Calculated properties

We ran HSE06 hybrid DFT on Zn on Al's site next to a vacancy of Al in alpha-Al2O3 (space group R-3c) (in its lowest form at each charge) (remark: the pair may not be bound; the supercell may bias an open shell's anisotropy; not checked against measurements) and found that its shift of the defect formation energy on -1.5% hydrostatic volume change, q = -3, Fermi level pinned at the valence band maximum is 285 meV, its shift of the defect formation energy on +1.5% hydrostatic volume change, q = -3, Fermi level pinned at the valence band maximum is -299 meV, its change in defect formation energy at -2% biaxial strain in the (001) plane for charge state -3, with the Fermi level at the VBM is 192 meV, its change in defect formation energy at +2% biaxial strain in the (001) plane for charge state -3, with the Fermi level at the VBM is -992 meV, its ΔE_form (-1% strain, uniaxial stress ∥ [100], q = -3, EF at VBM, most stable orientation) is 18 meV and its ΔE_form (+1% strain, uniaxial stress ∥ [100], q = -3, EF at VBM, most stable orientation) is -184 meV.
When gaseous VF5 (name: vanadium pentafluoride) is calculated with CCSD(T)//ωB97X-D3(BJ) (remark: not checked against measurements; a large triples correction), the vertical electron affinity (VEA) is 3.66 eV, the adiabatic electron affinity is 4.23 eV and the anion vertical detachment energy is 4.66 eV.
We ran B2GP-PLYP-D3(BJ)//ωB97X-D3(BJ) on gas-phase dissociative electron capture by SnH3(hmds) giving SnH3⁻ and a neutral hmds radical (hmds: bis(trimethylsilyl)amido) (remark: not checked against measurements) and found that its thermodynamic threshold energy at 0 K is 1.75 eV.
We ran PBE0-D3(BJ)//ωB97X-D3(BJ) on the gas-phase dissociative ionization e⁻ + InCl2(iPr-amd) → InCl(iPr-amd)⁺ + Cl + 2 e⁻ (iPr-amd: N,N'-diisopropylacetamidinato) (remark: not checked against measurements) and found that its thermodynamic threshold energy at 0 K is 10.22 eV.
We ran r2SCAN meta-GGA on an In atom (with a share of the trapped electrons; neighbours O at 2.14, 2.21, 2.22 and 2.32 Å; nearest metal In at 2.97 Å; 3.24 Å from the defect) at interstitial H (charge -1; as a hydroxyl; nearest metals Zn at 2.5 Å, Zn at 2.6 Å, In at 2.7 Å, In at 2.8 Å and In at 2.9 Å) in amorphous In-Zn-O with In:Zn = 2:1 (remark: not checked against measurements; a learned potential made the glass; metals trap two of the electrons, and in HSE06 such forms are almost never as stable as charge +1; includes a lasting rearrangement of the glass; without the cell's charged background, about 0.2 eV higher per unit of positive charge; with the core hole its sign may differ) and found that its In 1s XPS binding energy shift (initial-state approximation) referenced to the mean of all In sites in the defect-free film is 0.48 eV and its defect-induced initial-state shift in the In 1s binding energy of the same atom is 0.39 eV.
When an O atom (bonded to 2 In and 1 Ga at 1.86 to 2.11 Å) in In-Ga-Zn oxide (amorphous, 2:3:1 metal atomic ratio) (sample 6, generated by quenching, no defect introduced) is calculated with r2SCAN meta-GGA (remark: such values missed their lab check; a learned potential made the glass), the C_Q (e²qQ/h) of ¹⁷O is 4.66 MHz and the quadrupole asymmetry parameter η is 0.50.
When the reaction Rh(EtCp)(chd)* → Rh(cyclo[C(CHCH3)CHCHCHCH])(chd)* + H* on Rh(111) precovered with 5.7 NH per nm² (1.57 nm² cell, chd: 1,3-cyclohexadiene) is calculated with rev-vdW-DF2 (remark: this method missed its lab check on clean surfaces' barriers; the barrier may be too high, as the path starts above the reactants' lowest state; any barrier to entering the layer is left out), the saddle-point energy with respect to the gaseous reactant is 0.24 eV.
When crystalline ZnSe (F-43m) containing 6.25 N_Se impurities per hundred Se sites (1.4×10²¹ cm⁻³) (neutral dopants in a periodic supercell, undoped r2SCAN lattice parameters, without SOC) is calculated with LAK on r2SCAN geometries (remark: not checked against measurements), the rms hole–defect scattering matrix element of the dopant multiplied by supercell volume Ω, for q = 0.78 Å⁻¹ at 0.21 eV from the valence band maximum is 2 eV Å³.
We ran rev-vdW-DF2 on the decomposition of chemisorbed or physisorbed CH3NHCH to surface-bound CH3NHC and H on Co/Si-terminated CoSi2(110) (remark: not checked against measurements) and found that its reaction energy E_rxn, non-interacting separate adsorbates is 0.45 eV.
We ran r2SCAN on r2SCAN+rVV10 geometries on a surface C atom (bonded to 3 H, and to C of the adsorbate; 1.7 Å above the adsorbate-free surface's top heavy atom) beside reacted GaMe3 (split into C2H6Ga (on O) and C2H6 (with CH3 from the slab, with no bond to the surface)) on low-cristobalite SiO2(101) covered with OCH3 at an areal density of 4.9 nm⁻² (adsorption density 0.61 nm⁻²) (remark: other products may be lower) and found that its atoms-in-molecules (AIM) charge on C in the ground state is 0.01 e and its Bader charge on C in the core-hole state, including the charge of the hole is -1.08 e.
When a nearest-neighbor Fe(Ga)–O(N) pair in wurtzite GaN (space group P63mc) (charge 0, spin 2, about Cs symmetry, nucleus: Ga with 4 N at 1.92 to 1.96 Å, 3.12 Å from the atom with the most spin, mean of 2 alike) is calculated with DD-PBE0 on HSE06 geometries, the e²qQ/h for ⁶⁹Ga is -5.59 MHz and the spin density integrated over the atom's Voronoi cell is 0.008 electrons.
When a Ga atom (bonded to 5 O; 3.77 Å from the defect) at an O vacancy with one H 3.7 Å away (charge -1; as H on metal; the missing O was bonded to 4 In; the metals nearest to the vacant site are Ga at 1.7 Å, In at 1.7 Å, In at 1.8 Å, In at 3.2 Å and Zn at 3.6 Å) in In-Ga-Zn oxide (amorphous, 4:1:1 metal atomic ratio) is calculated with r2SCAN meta-GGA (remark: such values missed their lab check; a learned potential made the glass; it may ionize in a larger cell; metals trap two of the electrons, and in HSE06 such forms are almost never as stable as charge +1), the gallium-71 quadrupolar coupling C_Q is -15.1 MHz and the quadrupole asymmetry parameter η is 0.43.
We ran HSE06+D3(BJ)//r2SCAN+rVV10 on an adsorbed tantalum cluster of 6 atoms on single-layer MoSe2 (putative global minimum, unreacted with the surface) (remark: the same calculation in r2SCAN+rVV10 missed its lab check; rests on an intact structure that is metastable against reacting with the surface) and found that its cluster binding energy per atom vs. separated adatoms on the surface (positive = bound) is 2.94 eV, its average binding energy per atom of the supported cluster, free-atom reference (positive = bound) is 5.46 eV and its dissociation energy into adsorbed 4-atom and 2-atom clusters is 5.59 eV.
When an N atom (in C6H16N2Zr; bonded to 2 C and Zr; one of 2 alike) of the adsorbed product of the step O-H* + O-Zr(NEtMe)3* → (O)2Zr(NEtMe)2* + HNEtMe (earlier: Zr(NEtMe)4 binds at O-H and loses NEtMe as HNEtMe) on InGaZnO4 (amorphous, 6.9 surface OH per nm²) (adsorption density 0.86 nm⁻²) is calculated with HSE06 ΔSCF on r2SCAN+rVV10 geometries (remark: its lab check passed, but had no case like this; one small patch, and a learned potential made the glass; the surface is metastable, as it has a lower form; the product may have lower forms), the N 1s binding energy (referenced to the vacuum level of the adsorbate-free surface, calibrated to one measured line) is 402.28 eV.
We ran r2SCAN meta-GGA on V_O with added S near the a-HfO2/a-In3GaZn2O8 interface (z = 0.1 Å into amorphous HfO2, with z = 0 at interface 1) (remark: one site in one model; shallow levels aren't counted; the defect moves or rebonds away from this site; includes a wider rearrangement of the stack; a more oxidized form may be more stable; its depth differs with its charge) and found that its q(EF = E_VBM), a-In3GaZn2O8 is 6 e.
When interstitial C at the Σ5 (310)[001] symmetric tilt grain boundary in bcc Mo (one C atom per 0.31 nm² of boundary, pulled along its normal at 0 K with the lateral lattice held, 52-site bicrystal 5.2 Å across at its narrowest with boundaries 13 Å apart, strain counted from the clean bicrystal's length, tension positive) is calculated with GGA-PBEsol, the normal stress under 13.5% tensile strain is 31.1 GPa and the normal stress under 15% tensile strain is 30.3 GPa.
We ran r2SCAN+rVV10//rev-vdW-DF2 on the reaction AlH(CH3)2* → Al(CH3)2* + H* on Al-terminated θ-CuAl2(001) precovered with 1.1 iPr-amd per nm² (1.83 nm² cell, iPr-amd: N,N'-diisopropylacetamidinate) (remark: the same calculation in rev-vdW-DF2 missed its lab check on clean surfaces' barriers; the clean surface's cell may differ in width) and found that its transition-state destabilisation relative to the clean surface, both energies referenced to the gas (positive = less stable) is 0.01 eV.
When a surface Hf atom (bonded to 6 O, and to Cl of the adsorbate; 1.1 Å below the adsorbate-free surface's top heavy atom) beside the adsorbed product of the step O-H* + AlCl3 → O-AlCl2* + HCl on surface-hydroxylated m-HfO2(001) (7.6 OH_br/nm²) (adsorption density 0.95 nm⁻²) is calculated with PBEsol ΔSCF on r2SCAN+rVV10 geometries (remark: its lab check passed, but had no case like this; the product may have lower forms; less sure for a transition metal in a compound), the ΔBE(Hf 4f7/2) vs. the substrate peak is 0.02 eV.
We ran transition-state theory on rev-vdW-DF2//r2SCAN+rVV10 on the etch step (*Si)(*SiH)2Si• + NF3(g) → (*Si)(*SiH)2SiF + NF2(g) (the dangling bond taking F from NF3) on slab of Si(110) whose top-layer atoms are each capped with one H (cell area 1.25 nm²) (remark: r2SCAN+rVV10 missed its lab check on barriers; semilocal DFT tends to lower or remove radicals' barriers) and found that its log10 of the reaction rate per free site in s⁻¹ from the gas phase at 1 Torr and 25 °C is 4.5, its log10 of the reaction rate per free site in s⁻¹ from the gas phase at 1 Torr and 250 °C is 3.9 and its log10 of the reaction rate per free site in s⁻¹ from the gas phase at 1 Torr and 600 °C is 3.9.
We ran HSE06 hybrid DFT on F on O's site next to F on O's site in alpha-quartz GeO2 (space group P3121) (charge -1, spin 1/2, about C1 symmetry, nucleus: O with 2 Ge at 1.72 to 1.82 Å, 4.06 Å from the atom with the most spin) (remark: this charge is never the stable one) and found that its a_iso(¹⁷O) is -48.8 MHz, its ¹⁷O anisotropic HFCC A_aniso (A∥ = A_iso + 2A_aniso) is -12.0 MHz, its ¹⁷O CQ is -6.54 MHz, its η is 0.81, its spin density integrated over the atom's Voronoi cell is 0.071 electrons and its s-orbital spin population in the atom's PAW sphere is 0.006 electrons.
We ran RPBE on an O vacancy near the interface of SiO2 with the polar basal-plane faces of 4H-SiC, model 3 (0.6 Å into the amorphous SiO2 from interface 2, the C face, (000-1), of 4H-SiC against SiO2, total charge 0, reaction: Si-C + H2O → Si-OH + H-C) (remark: one path at one site in one model; the bonds that change differ from those named; may include a change elsewhere in the stack; not checked against measurements) and found that its forward energy barrier is 3.08 eV, its reverse activation energy is 3.18 eV and its energy change of the reaction (products minus reactants) is -0.09 eV.
We ran RPBE on r2SCAN geometries on W-site Zn in amorphous W50Si20N30 (sample mean, one value per site) (remark: not checked against measurements; a learned potential made the glass; only 2 sites gave a value; sites were chosen for an easy hop of the host's atom) and found that its jump barrier into an adjacent tungsten vacancy is 0.32 eV.
When Si–O bond cleavage in Si(OH)2F-OSi(OH)3 (a cluster model of SiO2) by F⁻ in aqueous solution (plus 4 explicit H2O, etchant conc. 1 M, proceeding associatively) is calculated with ωB97M-V/SMD//B3LYP-D4 (remark: this method missed its lab check), the largest free energy barrier at 25 °C measured from the reactants or any preceding minimum is 62.2 kJ/mol, the log10(k_Eyring/s⁻¹) per bond at 25 °C with 1 mol/L etchant is 1.9 and the base-10 logarithm of the second-order rate constant per bond in L/(mol·s) from the Eyring equation at 25 °C and infinite dilution is 4.6.
When Cl diffusing interstitially in orthorhombic Mo2C (space group Pbcn) (highest saddle on the diffusion path lying in the (010) plane, nearest neighbours of Cl: 6 Mo, 4 C, host C displaced from lattice positions) is calculated with r2SCAN meta-GGA, the Cl Bader charge is -0.80 e and the volume of the Cl atom's Bader basin is 13.6 Å^3.
We ran HSE06 hybrid DFT on a nearest-neighbor S(O)–V(Ga) pair in monoclinic Ga2O3 (charge 0, spin 1/2, on the Ga site with 4 O at a mean 1.84 Å and the O site with 3 Ga at a mean 1.87 Å, about C1 symmetry, nucleus: O with 3 Ga at 1.92 to 1.98 Å, 2.4 Å from the atom with the most spin) (remark: a lower, rearranged state exists) and found that its a_iso(¹⁷O) is -116 MHz, its ¹⁷O anisotropic HFCC A_aniso (A∥ = A_iso + 2A_aniso) is -34.1 MHz, its spin density integrated over the atom's Voronoi cell is 0.207 electrons, its s-orbital spin population in the atom's PAW sphere is 0.015 electrons and its Np↑ − Np↓ in the atom's PAW sphere is 0.177 electrons.
We ran r2SCAN on r2SCAN+rVV10 geometries on a surface O atom (bonded to H and Ti, and to Al of the adsorbate; donating an H bond to O; level with the adsorbate-free surface's top heavy atom) beside intact adsorbed AlMe3 on hydroxylated (001) face of anatase-phase TiO2 bearing 4.7 terminal OH groups per square nanometer (adsorption density 0.78 nm⁻²) (remark: the real surface's full reconstruction is left out; at best metastable, as a reacted form is lower) and found that its atoms-in-molecules (AIM) charge on O in the ground state is -1.37 e and its Bader charge on O in the core-hole state, including the charge of the hole is -0.85 e.
We ran ωB97M-V/SMD//B3LYP-D4 with no outer waters on [AsO2(C3H2O4)(OH)]2- (solvent: water) (tetrahedral, singlet, ligand bound by 1 carboxyl O; ligand, in any protonation state: malonate) and found that its highest occupied MO energy is -9.827 eV, its LUMO energy level (E_LUMO, potentially a diffuse state) is 0.845 eV, its implicit solvation energy is -773.7 kJ/mol and its μ about the COM is 3.60 D.
When inward diffusion of O at the W(110) surface (the most weakly bound atom of an adsorbed layer of 10.5 O atoms/nm² (6 per cell), with the others left on the surface, from its most stable site on the surface to that up to 2.15 Å deep) is calculated with r2SCAN+rVV10 + harmonic transition-state theory on rescaled rev-vdW-DF2 geometries and vibrations (remark: not checked against measurements; rough, as the saddle is mainly a motion of other atoms; the saddle leads to a state with another adatom moved), the base-10 logarithm of the rate constant in s⁻¹ at 200 °C is -29.2, the base-10 logarithm of the rate constant in s⁻¹ at 300 °C is -21.8 and the base-10 logarithm of the rate constant in s⁻¹ at 400 °C is -16.7.
We ran PBEsol on r2SCAN+rVV10 geometries on a shorted capacitor of polar (Pca21) HfO2 (001) between Nb(110) electrodes (8 cation planes thick, bcc Nb strained to fit the film, abrupt single-domain model, polarization counted from cubic fluorite) (remark: not checked against measurements) and found that its out-of-plane electric field E_film (negative if opposed to the polarization P) is 2.6 MV/cm.
When barium-doped Hf0.5Zr0.5O2 in the polar Pca2_1 phase, Ba on 3.12% of cation sites with compensating V_O on 1.56% of O sites ((111) thin film, in-plane biaxial strain +3%, one Zr16Hf15BaO63 quasirandom supercell, homogeneous ferroelectric switching along the polar/spacer layer-exchange path) is calculated with r2SCAN+rVV10 (remark: this method missed its lab check; real films switch at far lower fields), the forward intrinsic coercive field (maximum-slope estimate from the switching path) is 9.8 MV/cm and the intrinsic Ec from the steepest slope of the path (backward) is 9.6 MV/cm.
We ran DFT-LDA on HfO2 in the antipolar Pbca phase with Sr substituting on 3.12% of cation sites and O-site vacancies on 1.56% (compensating) plus 1.56% (uncompensated) of O sites (zero stress, one Hf31SrO62 special quasirandom structure (SQS)) (remark: not checked against measurements) and found that its ΔE relative to the polar Pca2_1 phase is -15.4 meV per formula unit.
When the etch step CF4(g) → CF2 (on 1 Al) + 2 F (each on 1 Al) (CF4 breaking its C-F bond) on clean Al(111) slab (1.10 nm² supercell) is calculated with r2SCAN+rVV10 (remark: not checked against measurements), the adsorption energy of the unreacted molecule (negative = exothermic) is -0.16 eV and the product energy with respect to the separated reactants is -1.81 eV.